- orthorhombic Sb2Se3 in Pnma, interstitial Ru: r2SCAN+rVV10 distance from the Ru atom to its nearest neighbour, Sb (charge +3) 2.49 Å, distance from the Ru atom to its nearest neighbour, Sb (charge +2) 2.47 Å, distance from the Ru atom to its nearest neighbour, Se (charge -2) 2.53 Å